DFT results

C4H5N3I2 (P-1) was studied in r2SCAN, where its r2SCAN gap without the coupling equals 3.78 eV.

trigonal LaF3 was studied in r2SCAN, where its r2SCAN gap without the coupling equals 7.06 eV. In the lab, LaF3 (P-3c1) shows a band gap of 9.7 eV.